Q: What does r2SCAN give for Ba$_2$SnTeS$_6$ [Pmn2$_1$] (remark: doubtful: it includes the strain energy of another functional's geometry)?
A: The excess enthalpy over a mechanical mixture of Pnma BaTeS$_3$ and Pnma BaSnS$_3$ is 48.03 meV/atom.